Calculated properties

With DFT (PBEsol), we obtain for Cr2HfZrTa2C6 in Pmm2 (1 + 1 superlattice) a Hf–neighbour distance averaged over the 6 closest atoms of 2.240 angstrom.